Calculated properties

Q: What does PBEsol give for diffusion of the pair of substitutional Ge and a vacancy on Si sites along the Σ19 (331)[1-10] symmetric tilt grain boundary in diamond-cubic Si (in the 0 charge state) (remark: not checked against measurements; not relaxed in its magnetic state)?
A: The ΔEm ([1-10]) is 1.19 eV, the ΔEm ([11-6]) is 1.65 eV, the lowest activation energy for migration along the boundary minus that in the bulk is 0.84 eV and the migration barrier in the easiest direction minus the bulk's, plus the segregation energy is -0.07 eV.

Q: What does LDA on PBEsol geometries give for randomly distributed Si_Pd substitutional defects in hexagonal Pd2 Si1 (space group #189) (defect-to-lattice-site ratio 3.2:100, corresponding to 5% of the palladium positions) (remark: a cell changed shape, which a film might not allow)?
A: The DOS at EF is 0.19 states/(eV atom).

Q: What does ωB97M-V//r²SCAN+rVV10 give for Si2Cl6 adsorbed on α-cristobalite SiO2(101) with a mixed termination of 2.4 trimethylsiloxy and 2.4 OH nm⁻² (molecular adsorption, coverage 0.61 nm⁻²) (remark: not checked against measurements; distant slab atoms move, so it may depend on the cell's size; one of several forms of this termination)?
A: The adsorption energy (negative if bound) is -0.59 eV.

Task: estimate the HSE06 result for a Fe dopant on an Al site (Fe(Al)) in sapphire (Al2O3) (charge 0, spin 5/2, about C3 symmetry, nucleus: Al with 6 O at 1.85 to 1.97 Å, 3.56 Å from the atom with the most spin, mean of 3 alike) (remark: the isotropic part lacks core polarization).
Answer: ²⁷Al Fermi contact coupling A_iso 0.82 MHz and axial part b of the aluminum-27 hyperfine interaction (A∥ = A_iso + 2b) 0.49 MHz

Q: What does r2SCAN give for an O atom (bonded to 2 Ga and 1 Zn at 1.82 to 1.95 Å) in amorphous Ga-Zn-O with Ga:Zn = 2:1 (undefected host, quenched structure no. 1) (remark: such values missed their lab check; a learned potential made the glass)?
A: The ¹⁷O C_Q is 4.26 MHz and the EFG asymmetry parameter η is 0.79.

Task: estimate the rev-vdW-DF2 result for O-precovered Rh(211) (15.0 O per nm²) with adsorbed CO (supercell area of 1.07 nm²) (remark: an adsorbed state may be short-lived; the search may have missed a lower arrangement of the layer).
Answer: q_ads (Bader) -0.04 e, ΔWF on adsorption 0.07 eV and harmonic ν_max of the adsorbate 1961 cm^-1

Task: estimate the harmonic transition-state theory on rev-vdW-DF2 result for the surface reaction SiF3I_ads → SiF3_ads + I_ads on C54-type TiSi2(131) terminated by both Si and Ti atoms (axis convention a < b < c) (remark: this method missed its lab check on barriers).
Answer: lg(k_fwd/s⁻¹) at 200 °C 11.6, lg(k_fwd/s⁻¹) at 300 °C 11.8, lg(k_fwd/s⁻¹) at 400 °C 12.0, log10 of the reverse rate constant in s⁻¹ at 300 °C, per site at unit coverages -4.3 and log10 of the reaction probability per gas-surface collision at 300 °C 0.0

Task: estimate the optB86b-vdW result for a sliding α-In2Se3 vdW bilayer (inner cation planes fourfold coordinated, initial stacking AcBbA BcCaB, final stacking AcBbA CaAbC) (anion sites in capitals, lowest plane first, at a biaxial strain of +4%) (remark: not checked against measurements; sensitive to the choice of valence shells; a change to the β form may be easier than sliding).
Answer: activation energy for interlayer sliding 28.28 meV per unit cell and E_barrier/A for interlayer sliding 1.843 meV/Å²

Q: What does ωB97M-V//ωB97X-D3(BJ) give for dissociative electron capture by gaseous GeF(OH)3 to give Ge(OH)3⁻ and atomic fluorine (remark: not checked against measurements)?
A: The thermochemical threshold at 0 K is 2.89 eV.

Task: estimate the transition-state theory on rev-vdW-DF2//r²SCAN+rVV10 result for the reaction [C6H5N]H* + GaMe3 → [C6H5N]GaMe2* + CH4 (GaMe3 = trimethylgallium) at a full inhibitor layer of aniline (bound by aniline → C6H6N* + ½ H2; 2.6 per nm²) on bare (110) face of molybdenum (in-plane cell area 1.54 nm², pressure of the gas 10 Pa) (remark: not checked against measurements; with estimated vibrations).
Answer: log10 of the site-normalised net rate (s⁻¹) at 150 °C, parallel reactions not considered -12.0, log10 of the site-normalised net rate (s⁻¹) at 250 °C, parallel reactions not considered -10.0 and log10 of the site-normalised net rate (s⁻¹) at 350 °C, parallel reactions not considered -8.5

Q: What does rev-vdW-DF2 give for Ti(CH3)2Cp adsorbed on Al-terminated Al3Ti(110) (remark: this method missed its lab check)?
A: The E_form (ref. Ti(s), CH4(g), H2(g)) is 5.21 eV.

Task: estimate the PBE0-D3(BJ) on r²SCAN+rVV10 geometries result for the reaction Hf-O + H2 → Hf-H + H-O of one molecule with one Hf-O bond in amorphous HfO2 (at one 1.92 Å bond picked for a low transition state, with the attacked Hf bonded to 7 O, and the leaving O to 2 Hf at an angle of 113° to the bond) (remark: barely checked against measurements; a learned potential made the glass; other bonds change too; probably about 0.2 eV too low, to judge by coupled cluster on molecules; the search is unsure in glasses with a metal; the attacked bond doesn't fully break; a higher saddle may lie on the way).
Answer: relative TS energy ΔETS (w.r.t. the gas-phase reactant and guest-free glass) 0.56 eV and activation energy relative to the molecule's lowest-energy state next to the bond 0.64 eV

Task: estimate the optB88-vdW//rev-vdW-DF2 result for HCOOH* + F* → HCOO* + HF* on Ir(111) (remark: the same calculation in rev-vdW-DF2 missed its lab check; a lower minimum lies just before the saddle; the top lies below the separated reactants or products).
Answer: Ea relative to separately adsorbed reactants -0.20 eV

Q: What does HSE06 on r²SCAN geometries give for an In atom (bonded to 6 O; 2.60 Å from the defect) at interstitial H (charge +1; as a hydroxyl; nearest metals In at 2.6 Å, In at 2.7 Å, Ga at 3.0 Å, Ga at 3.0 Å and Zn at 3.4 Å) in InGaZnO4 (amorphous) (remark: such values missed their lab check, which had only other elements; a learned potential made the glass)?
A: The ¹¹⁵In quadrupolar coupling constant C_Q is -242 MHz.

Q: What does r2SCAN give for an O atom (bonded to 4 In; to 3 In without the defect; 3.56 Å from the defect) at an O vacancy (charge 0; the missing O was bonded to 2 In and 1 Zn; nearest metals In at 1.7 Å, In at 1.9 Å, Zn at 2.1 Å, In at 3.4 Å and In at 3.5 Å) in a-In–Ga–Zn–O with cation ratio In:Ga:Zn = 10:1:1 (remark: not checked against measurements; a learned potential made the glass; it may ionize in a larger cell; with the core hole its sign may differ)?
A: The initial-state O 1s core-level binding energy shift relative to the O average in the defect-free film is -0.33 eV and the initial-state O 1s core-level shift (CLS) from the same atom's binding energy in the pristine structure is -0.06 eV.

Task: estimate the B2GP-PLYP-D3(BJ)//ωB97X-D3(BJ) result for the gas-phase electron–ZrH2F collision process yielding the ZrHF⁺ fragment ion, a neutral H atom and 2 free electrons (remark: not checked against measurements).
Answer: thermochemical threshold at 0 K 10.14 eV

Q: What does HSE06 on r²SCAN geometries give for the (110) APB in cubic S1 Zn1 (space group #216) (after in-plane translation away from the ideal configuration, under 2% in-plane biaxial compression) (remark: not checked against measurements)?
A: The planar fault energy is 2700 mJ/m².

Q: What does r²SCAN on r²SCAN+rVV10 geometries give for a proton bound to O at the 180° domain wall on (11-20) in R3c LiNbO3 (Y wall, defect charge +1, fractional position (0.875, 0.25, 0.625) in the non-polar parent's rhombohedral cell, areal density one defect per 82 Å²) (remark: not checked against measurements; uncorrected for its images' field, which can attract the wall)?
A: The defect-to-DW binding energy (positive means attraction) is 0.042 eV and the defect energy offset between the two domains, magnitude is 0.000 eV.

Task: estimate the HSE06 on r²SCAN+rVV10 geometries result for a free-standing (0001) film of 5 cation layers cut from layered hexagonal (P63/mmc) GaN (indexed with a = 3.3 Å, b = 3.3 Å, c = 4.7 Å, no adsorbates) (remark: not checked against measurements).
Answer: surface formation energy (mean of both faces) 0.3 J/m2, total energy with respect to the bulk wurtzite structure (space group P63mc) 568.8 meV per cation, energy of the crystal that it was cut from relative to the bulk wurtzite (P63mc) phase 493.2 meV per cation and absolute difference in E_vac between the top and bottom surfaces 0.02 eV

Q: What does ωB97M(2) with measured sublimation enthalpies and rev-vdW-DF2's formation energy of the solid give for the reaction 2/3 Ru3(CO)12(g) + 3 SiH4(g) → Ru2Si3(s) + 8 CO(g) + 6 H2(g) (remark: the same calculation in ωB97M-V missed its lab check)?
A: The reaction enthalpy at 298 K is 1.41 eV.

Task: estimate the ωB97M-V//ωB97X-D3(BJ) result for the gas-phase dissociation Co(CO)2(NO)(NCMe)⁻ → Co(CO)(NO)(NCMe)⁻ + CO (NCMe: acetonitrile) (remark: not checked against measurements; spin-contaminated; the ion is at best metastable).
Answer: 0 K dissociation energy 0.91 eV

Task: estimate the optB88-vdW//rev-vdW-DF2 result for MoO2Cl2/MoSi2(110) (tetragonal phase, Mo/Si-terminated) (remark: the same calculation in rev-vdW-DF2 missed its lab check on binding energies).
Answer: harmonic-oscillator adsorption free energy at 10 Pa, 200 °C -2.28 eV, harmonic-oscillator adsorption free energy at 10 Pa, 300 °C -1.99 eV and harmonic-oscillator adsorption free energy at 10 Pa, 400 °C -1.69 eV

Q: What does RPBE + harmonic transition-state theory on rescaled r²SCAN geometries and vibrations give for migration of the O interstitial in orthorhombic Rh1 Si1 (space group #62) (H2O/H2 atmosphere with 1 bar of each gas, along the fastest direction [010], extrapolated from the dilute regime assuming no compound forms) (remark: not checked against measurements; rough, as the barrier is comparable to kT)?
A: The base-10 logarithm of the permeability in atoms per meter per second at 100 °C is -20.0, the base-10 logarithm of the permeability in atoms per meter per second at 400 °C is -2.1 and the base-10 logarithm of the permeability in atoms per meter per second at 800 °C is 6.3.

Q: What does HSE06 give for a Ge dangling bond (backed by three Ge) near the interface of HfO2 on Ge(001) (0.4 Å into the Ge from interface 1, the upper (001) face of Ge against HfO2, Fermi level at the VBM of Ge, against H2 molecules) (remark: one site in one model; a nearby site is lower; a lower state of another sort isn't counted; not checked against measurements)?
A: The formation energy of the charge state +1 defect from the hydrogen-passivated site is 0.78 eV.

Q: What does RPBE give for orthorhombic PdSi (remark: not checked against measurements)?
A: The ħ²ω_p² (Drude, E ∥ a) is 33.1 eV², the (ħω_p,b)² is 25.7 eV² and the ħ²ω_p² (Drude, E ∥ c) is 21.5 eV².

Q: What does ωB97M(2)//PBE0-D3(BJ) give for the gas-phase reaction GeMe3(NHMe) → GeMe3 + NHMe (remark: not checked against measurements)?
A: The bond dissociation enthalpy (BDE) at 298 K is 348.6 kJ/mol.

Q: What does RPBE//rev-vdW-DF2 give for CH3 adsorbed on Si-terminated ZrSi2(021) (axes c < a < b) (remark: the same calculation in rev-vdW-DF2 missed its lab check on binding energies)?
A: The harmonic-oscillator adsorption free energy at 10 Pa, 200 °C is -1.03 eV, the harmonic-oscillator adsorption free energy at 10 Pa, 300 °C is -0.79 eV and the harmonic-oscillator adsorption free energy at 10 Pa, 400 °C is -0.55 eV.

Q: What does HSE06 give for Bi_ad on free-standing ML h-BN (remark: such values missed their lab check)?
A: The charge-state transition level (+1/0) referenced to the VBM is 0.53 eV, the CTL (+1/0) w.r.t. vacuum is -6.04 eV, the charge-state transition level (0/-1) referenced to the VBM is 5.07 eV and the CTL (0/-1) w.r.t. vacuum is -1.50 eV.

Task: estimate the a collision-limit estimate on ωB97M-V//PBE0-D3(BJ) with Lindemann falloff result for the gas-phase reaction CH3NCHC(CH2)OH → CH2C(OH)CHN + CH3 (remark: not checked against measurements).
Answer: common logarithm of an upper bound to k in s⁻¹ at 300 °C, N2 bath gas at 100 Pa -11.5

Q: What does PBEsol ΔSCF on r²SCAN+rVV10 geometries give for a surface O atom (bonded to 2 Ga, and to Si of the adsorbate; 0.2 Å above the adsorbate-free surface's top heavy atom) beside the adsorbed product of the step SiMe3(NMe2) → SiMe3* + NMe2* on pristine β-Ga2O3(010) (areal coverage of 0.73 per square nanometer) (remark: its lab check passed, but had no case like this; the surface is metastable, as it has a lower form; the product may have lower forms)?
A: The O 1s core-level binding energy (CLBE, from the surface's pre-adsorption vacuum level, aligned to one measured peak) is 537.39 eV and the XPS chemical shift of O 1s from the substrate component is 0.97 eV.

Task: estimate the PBE0-D3(BJ)//ωB97X-D3(BJ) result for the gas-phase dissociative ionization e⁻ + Ru(allyl)Br(CO) → Ru(allyl)(CO)⁺ + Br + 2 e⁻ (remark: not checked against measurements).
Answer: thermochemical threshold at 0 K 10.49 eV

Q: What does r²SCAN-D4//ωB97X-D3(BJ) give for the gas-phase dissociative ionization e⁻ + Sn(NEtMe)2 → Sn(NEtMe) + NEtMe⁺ (rearranged) + 2 e⁻ (remark: not checked against measurements)?
A: The thermochemical threshold at 0 K is 7.72 eV.